DFT results

With BLYP, we obtain for the (010) surface of M-YTaO4 (C2/c) (5.5 Å film) an ionization potential of 6.72 eV. With DFT (PBEsol), we obtain for the (100) surface of γ-TiCu (P4/nmm) (7.8 Å film) a work function of 3.61 eV. With DFT (PBE), we obtain for v$_{Sn}^{0}$ (site 4 of 4) in ordered PbSn$_2$S$_{1.5}$Se$_{1.5}$ (Pm) (simulation box of 24 atoms) a mean outward shift of the defect site's first shell of neighbours of 0.091 Å and a largest shift of a host atom of 0.230 Å. Calculations on As1 Ga2 I1 (Cm) with PBEsol+D3(BJ) (remark: doubtful: it includes the strain energy of another functional's geometry) yield a formation energy of -0.22 eV/atom. Calculations on Al$_{In}^{0}$ (next to 1 Bi and 3 P) in Al2 Bi1 In2 P3 (Pm) (supercell size: 32 atoms, reference: pure elements) with r2SCAN meta-GGA yield a formation energy of -0.51 eV. Calculations on a 2D slab of ordered Sb$_2$Se$_{1.5}$Te$_{1.5}$ (Pm) (1-layer) with DFT-LDA (remark: doubtful) yield an ionization potential of 4.91 eV. Calculations on the (11$\bar{2}$0) facet of ordered Ta$_{0.5}$Nb$_{0.5}$C (P$\bar{6}$m2) (film thickness 7.4 Å) with PET-OMat-S (machine-learned potential) yield a surface energy of 1.91 J/m2. Calculations on v$_{Pt}^{0}$ in Ga1 Hg2 Pb2 Pt1 (R$\bar{3}$m) (simulation box of 24 atoms) with DFT (PBE) yield a density of states within about 0.4 eV of the Fermi level of 0.420 states/eV per atom. Calculations on Bi$_{Pb}$ (next to 3 S and 3 Se) in Pb3 S1 Se1 Te1 (P3m1) (sublattice concentration 1/12) with DFT (PBE) yield a calculated gap between filled and empty levels of 0.000 eV. Calculations on the (010) facet of orthorhombic cobalt ditelluride (Pnnm) (film thickness 15.7 Å) with DFT (PBE) yield a work function of 4.75 eV. With DFT (PBE), we obtain for Hf substituting for Ti in TiSi (Cmmm) (1 in 16) a lattice constant a of 3.661 Å, a lattice constant b of 4.245 Å, a lattice constant c of 3.815 Å, a mean distance from the doped site to its 12 nearest neighbours of 2.831 Å and a change in volume per atom of 1.488 %. With DFT (PBE), we obtain for Mg5ZnO6 (C2/m) a lattice constant a of 15.66 Å, a lattice constant b of 3.016 Å, a lattice constant c of 5.219 Å and a β of the conventional cell of 109.5 °. Calculations on v$_{W}^{0}$ in ordered W$_{0.5}$Mo$_{0.5}$Ge$_{0.5}$Si$_{1.5}$ (Amm2) (simulation box of 36 atoms) with DFT (PBE) yield a density of states within about 0.4 eV of the Fermi level of 0.148 states/eV per atom. With DFT (PBE), we obtain for Al$_{Ga}^{0}$ in Al1 Ga1 Mg1 O4 (R3m) (supercell size: 28 atoms, reference: pure elements) a formation energy of -3.20 eV. With SevenNet-0 (machine-learned potential), we obtain for Co1 Cu1 (P$\bar{6}$m2) (remark: without LO-TO splitting) a highest zone-center phonon of 248 cm-1. Experiment gives FeBr2 (P-3m1) an ordered moment of 4.4 μB (CdI2 type, for Fe, extrapolated to 0 K). Calculations on CdI2-type FeBr2 (P-3m1) with rev-vdW-DF2 yield a density of states within about 0.4 eV of the Fermi level of 0.883 states/eV per atom, a spin polarisation near the Fermi level of -98.19 % and a largest spin moment on one atom of 3.451 μB. With DFT (PBE), we obtain for a neutral Cu interstitial in wurtzite BP (P63mc) (36-atom cell) (remark: doubtful) a net spin moment of the cell of 0.175 μB and a largest spin moment on one atom of 0.019 μB. Calculations on Li$_{i}^{0}$ in titanium orthosilicate (TiSiO$_4$) (I$\bar{4}$) (simulation box of 24 atoms) with DFT-LDA yield a net spin moment of the cell of 0.999 μB and a largest spin moment on one atom of 0.592 μB. With SevenNet-l3i5 (machine-learned potential), we obtain for the (010) facet of Cr1 Ni1 Te2 (Imm2) (film thickness 17.1 Å) a surface energy of 0.67 J/m2. Calculations on the (100) facet of Cu2 I1 N1 (C2) (film thickness 9.3 Å) with RPBE yield an ionization potential of 5.63 eV. With r2SCAN meta-GGA, we obtain for the (010) facet of ordered Ge$_{0.5}$Si$_{0.5}$O$_2$ (Cmmm) (film thickness 6.1 Å) a mean distance to the nearest neighbour of 1.771 Å, a distance between the film's outermost nuclei of 5.580 Å and a shortest distance between two atoms of 1.679 Å. Calculations on Sn$_{Al}$ in ordered Ga$_{0.5}$Al$_{0.5}$As (P3m1) (-0.8% biaxial strain in the (0001) plane, 1/9 doping) with DFT (PBEsol) yield a calculated widest gap near the Fermi level of 0.691 eV and a calculated gap between filled and empty levels of 0.000 eV. Calculations on Mg$_{Li}$ in lithium aluminide (LiAl) (I4$_1$/amd) (-0.75% biaxial strain in the (001) plane, 1/16 doping) with DFT-LDA (remark: doubtful: it includes the strain energy of another functional's geometry) yield a substitution energy of 0.86 eV. Calculations on the (10$\bar{1}$0) facet of Ba1 S3 Ta1 (P6$_3$/mmc) (film thickness 11.8 Å) with DFT (PBE) (remark: doubtful) yield a density of states within about 0.2 eV of the Fermi level of 0.273 states/eV per atom. Calculations on the (11$\bar{2}$0) facet of Ba1 C2 Mg1 O6 (R$\bar{3}$m) (film thickness 7.5 Å) with DFT (PBEsol) yield an electron affinity of 2.64 eV. Calculations on Bi3SbSe3Te3 (Pm) with PET-MAD-S 1.6+D3(BJ) (machine-learned potential) yield a lowest optical phonon at the zone centre (negative if imaginary) of 37.23 cm⁻¹. Calculations on v$_{Mo}^{0}$ in ordered W$_{0.5}$Mo$_{0.5}$N (P3m1) (+1% biaxial strain in the (0001) plane, 36-atom supercell) with DFT (PBE) yield a mean outward shift of the defect site's first shell of neighbours of 0.042 Å and a largest shift of a host atom of 0.155 Å. With r2SCAN meta-GGA, we obtain for a (100)-oriented film of Co1 Ge1 Ru1 Si1 (around 14 Å in thickness, indices relative to the ordered structure's axes, outermost Ge exchanged for Pd) (remark: doubtful) a work function of 4.27 eV. With LAK, we obtain for the (100) facet of strontium lanthanum gallate (SrLaGaO$_4$) (I4mm) (film thickness 9.6 Å) (remark: doubtful: it includes the strain energy of another functional's geometry) a surface energy of 1.22 J/m2. With DFT (PBE), we obtain for Mo$_{Ta}$ in C4 N4 Ta3 V1 Zr4 (P3m1) (sublattice concentration 1/6) a density of states within about 0.4 eV of the Fermi level of 0.599 states/eV per atom. With PET-OMat-S (machine-learned potential), we obtain for MnAuZn2 (P4/mmm) a shear modulus (Hill average) of 37.68 GPa, a Young's modulus (Hill average) of 100.4 GPa, an elastic constant C11 of 147.1 GPa, an elastic constant C12 of 64.30 GPa, an elastic constant C13 of 88.18 GPa and an elastic constant C33 of 123.7 GPa. With DFT-LDA, we obtain for Ag substituting for Fe in MnFePtNi (P4mm) (1 in 8) a substitution energy of 0.67 eV.